[r²SCAN+rVV10] Al(NMe2)3 adsorbed on β-Si3N4(0001) with 6.0 NH2 and 6.0 NH per nm², undissociated, 0.67 molecules/nm² (remark: not checked against measurements; counts from the monomer, though the vapour can be largely dimers): adsorption energy (negative if bound) = -1.39 eV